reaction Ta(N(CH3)2)4N* + H* → Ta(N(CH3)2)3N* + HN(CH3)2* on N-terminated ε-TaN(10-11) by r²SCAN+rVV10//rev-vdW-DF2 (remark: the same calculation in rev-vdW-DF2 missed its lab check) → barrier height from the separately adsorbed reactants 2.38 eV
reaction RuH* + H* → Ru* + H2* on Ru/Si-terminated CsCl-type RuSi(110) by r²SCAN+rVV10//rev-vdW-DF2 (remark: the same calculation in rev-vdW-DF2 missed its lab check; a lower path, on which other bonds change too, may exist) → barrier height from the separately adsorbed reactants 1.21 eV
reaction of adsorbed Ta(CH<sub>3</sub>)<sub>3</sub>Cl<sub>2</sub> with adsorbed Al to form adsorbed Ta(CH<sub>3</sub>)<sub>3</sub>Cl and adsorbed AlCl on the Al-terminated (110) facet of Al<sub>3</sub>Ta by r²SCAN+rVV10//rev-vdW-DF2 (remark: the same calculation in rev-vdW-DF2 missed its lab check; an adsorbed state has a lower form, perhaps behind a barrier; the path may rise further; only an estimate, as no saddle converged) → barrier height from the separately adsorbed reactants 0.18 eV
the reaction (MeCp)* + O* → cyclo[C(CH2)CHCHCHCH]* + OH* on Pt(111) by r²SCAN+rVV10//rev-vdW-DF2 (remark: the same calculation in rev-vdW-DF2 missed its lab check; the barrier may be too low, as DFT didn't follow the whole path) → barrier height from the separately adsorbed reactants 0.95 eV
step in which adsorbed Al(CH<sub>3</sub>)<sub>2</sub>Cl<sub>2</sub> and adsorbed RuCl(CO)<sub>3</sub> react to give adsorbed Ru(CH<sub>3</sub>)Cl(CO)<sub>3</sub> and adsorbed Al(CH<sub>3</sub>)Cl<sub>2</sub> on Al-terminated RuAl(100) by rev-vdW-DF2 (remark: this method missed its lab check) → barrier height from the separately adsorbed reactants 2.00 eV
the reaction Rh(cod)* + O* → Rh(cyclo[CH2CH2CHCHCH2CHCHCH])* + OH* on Rh(111), cod: 1,5-cyclooctadiene by RPBE//rev-vdW-DF2 → barrier height from the separately adsorbed reactants 1.44 eV
*NH<sub>3</sub> + *Cl → *NH<sub>2</sub> + *HCl on the mixed Al/Ni-terminated NiAl(110) surface by r²SCAN+rVV10//rev-vdW-DF2 (remark: the same calculation in rev-vdW-DF2 missed its lab check) → barrier height from the separately adsorbed reactants 1.60 eV
conversion of adsorbed CH<sub>3</sub>CH and adsorbed oxygen into adsorbed CH<sub>2</sub>CH and adsorbed OH on Mo(111) by optB88-vdW//rev-vdW-DF2 (remark: the same calculation in rev-vdW-DF2 missed its lab check) → barrier height from the separately adsorbed reactants 1.02 eV
conversion of Si<sub>3</sub>H<sub>8</sub>* + Br* to SiH<sub>3</sub>SiH<sub>2</sub>SiH<sub>2</sub>* + HBr* on the Si termination of C49-TiSi<sub>2</sub>(021) (cell axes a < c < b) by optB88-vdW//rev-vdW-DF2 (remark: the same calculation in rev-vdW-DF2 missed its lab check; an adsorbate has partly split) → barrier height from the separately adsorbed reactants 1.18 eV
the reaction N2H4* + F* → NH2NH* + HF* on N/Ti-terminated TiN(100) by optB88-vdW//rev-vdW-DF2 (remark: the same calculation in rev-vdW-DF2 missed its lab check; freeing the products takes more than this barrier; only an estimate, as no saddle converged; a reactant or product has no intact minimum) → barrier height from the separately adsorbed reactants 1.26 eV
reaction of adsorbed H<sub>2</sub>O with adsorbed Br to give adsorbed HBr and OH on the Si-terminated hexagonal MoSi<sub>2</sub>(10-11) surface by r²SCAN+rVV10//rev-vdW-DF2 (remark: the same calculation in rev-vdW-DF2 missed its lab check; the surface itself rearranges) → barrier height from the separately adsorbed reactants 0.60 eV
surface reaction Al(CH3)3I* + TiI3* ⟶ Al(CH3)2I* + Ti(CH3)I3* on the Al-terminated Al3Ti(110) slab by r²SCAN+rVV10//rev-vdW-DF2 (remark: the same calculation in rev-vdW-DF2 missed its lab check; may include the slab's own magnetism; only an estimate, as no saddle converged) → barrier height from the separately adsorbed reactants 0.45 eV
reaction MoCl* + H* → Mo* + HCl* on Mo/N-terminated β-Mo2N(001) by RPBE//rev-vdW-DF2 → barrier height from the separately adsorbed reactants 2.95 eV
the reaction Ir(MeCp)* + H* → Ir* + MeCpH* on Ir(111), MeCpH: 1-methylcyclopentadiene by optB88-vdW//rev-vdW-DF2 (remark: the same calculation in rev-vdW-DF2 missed its lab check; the saddle is only one stage's, and another may be higher; a much lower path may exist; DFT didn't follow the whole path) → barrier height from the separately adsorbed reactants 1.96 eV
reaction Co(iPr-amd)2* + H* → Co(iPr-amd)* + HiPr-amd* on Co(0001), HiPr-amd: N,N'-diisopropylacetamidine, iPr-amd: N,N'-diisopropylacetamidinate by RPBE//rev-vdW-DF2 (remark: the saddle is only one stage's, and another may be higher; the barrier may be far too high, as the path may not begin at the reactant's lowest pose; DFT didn't follow the whole path) → barrier height from the separately adsorbed reactants 3.27 eV
reaction Ni(dmap)* + H* → Ni* + Hdmap* on Si-terminated NiSi2(111), Hdmap: 1-dimethylamino-2-propanol, dmap: 1-dimethylamino-2-propoxide by r²SCAN+rVV10//rev-vdW-DF2 (remark: the same calculation in rev-vdW-DF2 missed its lab check; the saddle is only one stage's, and another may be higher; DFT didn't follow the whole path) → barrier height from the separately adsorbed reactants 2.29 eV